NiPS3, ultrathin sheet by r²SCAN (remark: doubtful) → lowest zone-center optical phonon frequency (negative if imaginary) 101.8 cm⁻¹
hafnium rhodium germanide (HfRhGe) in P-62m, +2% strain applied along the [0001] axis by MACE-MPA-0 (machine-learned potential) → cell volume per atom 16.7 Å³/atom